First-principles data

anatase TiO2 with 1 Lu for Ti and 1 interstitial H in 16 formula units (lowest arrangement found, stress-free, space group Pm, the ideal anatase cell's axes a ≤ b) was studied in PBEsol on r²SCAN+rVV10 geometries (remark: not checked against measurements), where its average Born effective charge of Ti along the a axis equals 6.42 e, its mean Born effective charge Z*bb of Ti equals 6.27 e, its average c-axis Born charge of titanium equals 5.58 e, its average Born effective charge of Lu along the a axis equals 4.40 e, its mean Born effective charge Z*bb of Lu equals 3.92 e and its average c-axis Born charge of lutetium equals 4.11 e.